DFT results

According to WC, BaSnGe<sub>3</sub>O<sub>9</sub> [P-6c2, no. 188] (under 4 GPa pressure) has a hole mass (harmonic mean over directions) of 3.687 m_e.
At the PBE level, ordered CuGa<sub>0.5</sub>Al<sub>0.5</sub>Se<sub>2</sub> [I-4, no. 82] (-1% uniaxial strain parallel to [001]) shows a hole mass (harmonic mean over directions) of 0.187 m_e.
According to PW91, ordered ScIn<sub>0.5</sub>Ga<sub>0.5</sub>O<sub>3</sub> [P-3m1, no. 164] (biaxially strained by +0.8% in the (0001) plane) has a hole mass (harmonic mean over directions) of 0.668 m_e.
At the r2SCAN level, YGaN<sub>2</sub> [P3m1, no. 156] (remark: doubtful) shows a hole mass (harmonic mean over directions) of 1.650 m_e.
According to PBEsol, a freestanding sheet of GeSc<sub>2</sub>Te<sub>4</sub> (+0.8% uniaxial strain along the shortest lattice vector) has a hole mass (harmonic mean over directions) of 0.276 m_e, an energy relative to the unstrained cell of 0.249 meV/atom and a uniaxial stress, positive in tension of 0.703 N/m.
According to PBEsol, Ga<sub>5</sub>AlP<sub>6</sub> [C222, no. 21] (ε<sub>biax</sub> = +2.4% in the (001) plane, all other strains zero) has a hole mass (harmonic mean over directions) of 0.220 m_e, an energy relative to the unstrained cell of 13.36 meV/atom and a mean in-plane stress, positive in tension of 4.196 GPa.
At the PBEsol level, Ba<sub>2</sub>SrWO<sub>6</sub> [R-3, no. 148] (remark: doubtful) shows a hole mass (harmonic mean over directions) of 2.717 m_e.
At the LDA level, ordered Zr<sub>0.5</sub>Ti<sub>0.5</sub>O<sub>2</sub> [Pc, no. 7] (biaxially strained by -1.2% in the (010) plane) (remark: doubtful) shows a hole mass (harmonic mean over directions) of 2.387 m_e.
According to PBEsol, LuAgZnP<sub>2</sub> [P3m1, no. 156] has a hole mass (harmonic mean over directions) of 0.162 m_e, a shear modulus (Hill average) of 45.51 GPa, a Young's modulus (Hill average) of 118.3 GPa, an elastic constant C11 of 175.2 GPa and an elastic constant C12 of 65.11 GPa.
At the WC level, Ba<sub>3</sub>ZrTi<sub>2</sub>O<sub>9</sub> [Amm2, no. 38] (biaxially strained by +1% in the (100) plane) (remark: doubtful) shows a hole mass (harmonic mean over directions) of 1.429 m_e.
According to PBEsol, alpha-Ge<sub>3</sub>N<sub>4</sub> (biaxially strained by -2% in the (10-10) plane) (remark: doubtful) has a hole mass (harmonic mean over directions) of 1.303 m_e.
At the PBEsol level, Sc2LuAlO6 [P-6m2] (-1.5% uniaxial strain along [0001]) shows a hole mass (harmonic mean over directions) of 1.238 m_e, an energy relative to the unstrained cell of 1.821 meV/atom and a uniaxial stress, positive in tension of -3.042 GPa.